DFT-HSE06 run on BaYAgSSe2 (Cmcm, #63), neutral antisite Y on the Ag sublattice, 36-atom cell, chemical potentials of the pure elements (remark: doubtful: it includes the strain energy of another functional's geometry) finished: formation energy E_f = 0.0 eV